Computed values

At the optB88-vdW level, Cu2GaAlO4 [P-3m1, no. 164] (biaxial ε∥ = +0.8%, (0001) plane) (remark: doubtful) shows a directional harmonic mean hole mass ⟨1/mh*⟩⁻¹ of 4.135 m₀.
At the HSE06 level, Mg4Ag4Bi3Sb [I4mm, no. 107] shows a calculated energy band gap of 0.00 eV.
According to PBEsol, V3NbRu2 [P4/mmm, no. 123] (remark: without LO-TO splitting) has a highest-frequency Γ mode without LO–TO splitting of 294 cm-1.
According to WC, Sr2Mg2ZnCu3Si4 [Cm, no. 8] has a formation energy per atom of -0.32 eV/atom.
According to PBEsol, InAu2Sb [P4/mmm] (+1% uniaxial strain along [100], other dimensions held) has a calculated energy band gap of 0.00 eV.
According to PBEsol, NbGeAs [P4/nmm, no. 129] has a calculated energy band gap of 0.00 eV.
According to PBEsol, La2Mo2C3 [C2/m] (-1.5% biaxial strain in the (100) plane) has a calculated energy band gap of 0.00 eV.
According to HSE06, Li2SnF6 [P321] (+1% biaxial strain in the (10-10) plane) has a volume per atom of 11.8 Å^3/atom.